- BCl$_3$(a) → BCl$_2$(a) + Cl(a) on the Ru(0001) facet: r2SCAN+rVV10//rev-vdW-DF2 (remark: not checked against measurements) reaction energy (each species adsorbed separately) -1.03 eV